DFT results

formula	space group	theory	remark	energy relative to the composition-weighted average of CaTe and PbTe in their Fm3̄m forms [meV atom⁻¹]
CaPb₃Te₄	Pm3̄m, cubic	PW91	doubtful: it includes the strain energy of another functional's geometry	5.293